DFT results

HSE06 hybrid DFT predicts that the point defect Cr(B) in BN in #216 (charge +1, spin 1, about Td symmetry, nucleus: B with 4 N at 1.56 to 1.57 Å, 4.43 Å from the atom with the most spin, mean of 12 alike) (remark: in a test radical the isotropic part was over 25% off the all-electron value) has an isotropic ¹¹B hyperfine coupling constant of -0.01 MHz and a ¹¹B anisotropic hyperfine constant b (A∥ = a + 2b) of 0.28 MHz.